Computed values

Within r2SCAN with HSE06 band edges, strontium on the copper site in CuS<sub>3</sub>ScSr (Cmcm) is found to have a (+/0) donor level above the valence band of 1.85 eV and a (+/0) donor level below the conduction band of 0.03 eV. Within r2SCAN with HSE06 band edges, fluorine substituting for oxygen in Sc<sub>2</sub>Mo<sub>3</sub>O<sub>12</sub> (scandium molybdate) (Pbcn) (site 8d at 0.17 0.36 0.2) (remark: further charges may be stable) is found to have a (+/0) donor level above the valence band of 4.09 eV and a (+/0) donor level below the conduction band of 1.06 eV. Sn on Ag's site in AgSnO(AsO4) (C2/c) (in equilibrium with the phases into which the crystal would decompose) was studied in r2SCAN with HSE06 band edges (remark: further charges may be stable), where its midgap formation energy equals 1.89 eV. The (210) surface of cubic PbTiO3 (Pm-3m) (ending in half a plane of PbO over TiO2) was studied in r2SCAN, where its displacement of surface lead atoms away from the middle of the slab equals -0.17 Å and its displacement of surface oxygen atoms away from the middle of the slab equals -0.13 Å. Within r2SCAN with HSE06 band edges, a missing palladium atom in Ca<sub>2</sub>O<sub>4</sub>Pd (Pbam) (remark: further charges may be stable) is found to have a (3-/4-) transition level above the valence band of 2.42 eV and a (3-/4-) transition level below the conduction band of 0.02 eV. Mg in dilute solid solution in CsCl-type ruthenium aluminide was studied in r2SCAN (remark: it replaces Ru; with a chemical potential of -0.44 eV for the replaced atom), where its solution energy relative to the elemental solute equals 0.48 eV. Within HSE06, vanadium substituting for zinc in BeO<sub>3</sub>Zn<sub>2</sub> (Imm2) (remark: further charges may be stable) is found to have a (3+/2+) triple donor level above the valence band of 0.58 eV, a (3+/2+) triple donor level below the conduction band of 2.99 eV, a (2+/+) double donor level above the valence band of 1.36 eV and a (2+/+) double donor level below the conduction band of 2.21 eV. Bi<sub>2</sub>CaO<sub>6</sub>(10-11) (P-31m) (top layer O, then O and Bi, from the bulk band edges) was studied in HSE06, where its CBM depth below vacuum equals 5.95 eV. Within r2SCAN with HSE06 band edges, oxygen substituting for arsenic in As<sub>4</sub>Cu<sub>2</sub>Mg<sub>2</sub>Sr<sub>3</sub> (P-3m1) (site 2d at 1/3 2/3 0.61, in the growth that favours it most) is found to have an E<sub>f</sub>(q = +1, E<sub>F</sub> = E<sub>VBM</sub>) of 1.66 eV. Ga<sub>2</sub>OTi<sub>6</sub>(111) (Fm-3m) (top layer O, then Ti<sub>3</sub>Ga, from the bulk band edges) was studied in HSE06, where its CBM depth below vacuum equals 4.39 eV. Se on Zn's site in ZnAl2Se4 (I-4) was studied in r2SCAN with HSE06 band edges (remark: further charges may be stable), where its no. of unpaired electrons for defect charge +2 equals 0.00, its no. of unpaired electrons for defect charge +1 equals 1, its no. of unpaired electrons for defect charge 0 equals 0.00 and its no. of unpaired electrons for defect charge -2 equals 0.00. Within HSE06, C<sub>7</sub>H<sub>14</sub>ClN<sub>10</sub>O<sub>6</sub>Sm (P-1) (remark: 4f levels left out) is found to have a calculated monolayer bandgap E<sub>g</sub> of 5.45 eV. Within HSE06, the (11-20) face of ZnO (zinc(II) oxide) (P6<sub>3</sub>mc) (top layer ZnO, then ZnO, from the bulk band edges) is found to have an ionization potential (IP) of 6.94 eV. In experiments on ZnO (zincite, P63mc), the ionisation energy is 7.8 eV (film, nanostructure, nanocrystalline coating, surface not cleaned in vacuum, XPS valence band edge). Within r2SCAN with HSE06 band edges, europium substituting for silver in chalcopyrite AGS (in the growth that favours it most) (remark: further charges may be stable) is found to have an E<sub>f</sub>(q = +2, E<sub>F</sub> = E<sub>VBM</sub>) of 0.22 eV and an E<sub>f</sub>(q = +1, E<sub>F</sub> = E<sub>VBM</sub>) of 0.07 eV. Within r2SCAN, a neutral missing palladium atom in Ba<sub>2</sub>H<sub>4</sub>Pd (Pnma) (Pd-rich) is found to have a defect formation enthalpy ΔH<sub>f</sub> of 1.28 eV. Within HSE06, arsenic substituting for silicon paired with a hydrogen interstitial in quartz (silicon dioxide) (P3<sub>2</sub>21) is found to have a complex binding energy (isolated defects minus complex) for As<sub>Si</sub>′ + H<sub>i</sub><sup>•</sup> ⇌ (As<sub>Si</sub>–H<sub>i</sub>)<sup>×</sup> of 3.27 eV and a complex binding energy (isolated defects minus complex) for As<sub>Si</sub>′ + H<sub>i</sub>′ ⇌ (As<sub>Si</sub>–H<sub>i</sub>)′′ of -0.42 eV.